gold tin antimonide (AuSn$_4$Sb$_3$) (Pmn2$_1$, No. 31), substitutional indium impurity at the tin site (site 1 of 3), sublattice concentration 1/16
functional: PBEsol
substitution energy: 0.01 eV

Ta3S4 (P63/m), Cl substituting for S (6-fold site), 1 in 16
functional: PET-OMAD-S (machine-learned potential)
substitution energy: 1.73 eV

orthorhombic InS, substitutional iridium impurity at the indium site, sublattice concentration 1/16
functional: HSE06
remark: doubtful: it includes the strain energy of another functional's geometry
substitution energy: 1.58 eV

titanium sulfide (TiS$_2$) (I4$_1$/amd, No. 141), substitutional tin impurity at the titanium site, sublattice concentration 1/8
functional: vdW-DF3-opt1
remark: doubtful: it includes the strain energy of another functional's geometry
substitution energy: 3.51 eV

silver indium telluride (AgIn$_5$Te$_8$) (P$\bar{4}$2m, No. 111), substitutional arsenic impurity at the tellurium site (next to 3 In), sublattice concentration 1/16
functional: LDA
remark: doubtful: it includes the strain energy of another functional's geometry
substitution energy: 0.63 eV

zirconium oxide (Zr$_3$O) (P6$_3$22, No. 182), substitutional fluorine impurity at the oxygen site, sublattice concentration 1/6
functional: r2SCAN
substitution energy: 1.86 eV

Ti8N3O (C2/m), P substituting for N (site 1 of 2), 1 in 9
functional: PBEsol
substitution energy: 3.01 eV

kesterite Cu2ZnGeS4 (I-4), Na substituting for Cu (site 1 of 2), 1 in 10
functional: LDA
remark: doubtful: it includes the strain energy of another functional's geometry
substitution energy: -0.69 eV